DFT results

We ran PBEsol on the band of the skeletal bend at C bonded to C and three F (mixed with the skeletal bend at C bonded to C and two O; the 3rd highest in wavenumber of 4 such; 3 modes per cell) at the reacting site after the step OH* + CF3COOH → O2CCF3* + H2O on hydroxylated monoclinic HfO2(-111), with 2.3 terminal OH and 2.3 bridging OH per nm² (1.3 nm² cell) (remark: such values missed their lab check in r2SCAN+rVV10; the product may have lower forms) and found that its intensity-weighted mean harmonic frequency is 473 cm^-1.

We ran r2SCAN+rVV10 on a Zr atom (in C2H7NOZr; bonded to O and N, and to 3 O of the surface) of the adsorbed product of the step (O)2Zr(NMe2)2* + H2O → (O)2Zr(NMe2)(OH)* + HNMe2 (earlier: Zr(NMe2)4 binds at O-H and loses NMe2 as HNMe2, then the grafted group loses NMe2 as HNMe2 to another O-H) on monoclinic ZrO2(-111) hydroxylated to 4.5 bridged OH groups/nm² (at a coverage of 0.75/nm²) (remark: the product may have lower forms) and found that its d_Zr-O is 1.96 Å, its d_Zr-N is 2.34 Å, its minimum Zr–O bond distance to the substrate is 1.90 Å, its Zr-O bond length to surface (max) is 2.30 Å and its height above the topmost non-hydrogen atom of the adsorbate-free surface is 0.9 Å.

We ran HSE06 + transition-state theory with r2SCAN prefactors on an O vacancy in amorphous Ga-Zn oxide (Ga:Zn = 1:2) (156-atom sample no. 6) (remark: a learned potential made the glass; not checked against measurements) and found that its log10 D (cm²/s) at 100 °C, E_F at the CBM, with trapping in charge state 0 is -26.9, its log10 D (cm²/s) at 200 °C, E_F at the CBM, with trapping in charge state 0 is -21.4, its log10 D (cm²/s) at 300 °C, E_F at the CBM, with trapping in charge state 0 is -17.8 and its log10 D (cm²/s) at 400 °C, E_F at the CBM, with trapping in charge state 0 is -15.4.

When the aqueous cleavage of the P-O bond of [PH(O)2-OCH2CH3]⁻ by acid hydrolysis with H3O⁺ (reactants plus 3 explicit H2O, etchant conc. 1 M, direct non-adduct route) is calculated with DLPNO-CCSD(T)/CBS//B3LYP-D4 plus ωB97M-V/SMD solvation (remark: this method missed its lab check), the ΔG(separated reactants → reactant complex) at 25 °C is 2.7 kJ mol⁻¹, the Gibbs energy at 25 °C of the activated complex (forming P···O, breaking P···O, transfer of 2 H) minus that of the isolated reactants is 108.3 kJ mol⁻¹ and the Gibbs free energy change from the separated reactants to the product complex at 25 °C is -10.6 kJ mol⁻¹.